Task: estimate the r2SCAN result for TiV2Ru [F-43m] (at 6 GPa).
Answer: unit-cell parameter a 5.992 Å, theoretical density 7.745 g/cm3, average nearest-neighbor distance 2.594 Å, distance from vanadium to the closest atom in its first coordination shell 2.594 Å, first-shell V bond distance (max.) 2.594 Å and relative change in volume ΔV/V<sub>0</sub> -2.678 %

Task: estimate the r2SCAN+D3(BJ) result for In<sub>2</sub>Bi<sub>2</sub>Se<sub>5</sub> [#164] (-4.5% biaxial strain in the (0001) plane).
Answer: unit-cell parameter a 3.976 Å, lattice parameter c 17.11 Å, theoretical density 7.393 g/cm3, average nearest-neighbor distance 2.839 Å, distance from bismuth to the closest atom in its first coordination shell 2.814 Å and first-shell Bi bond distance (max.) 3.091 Å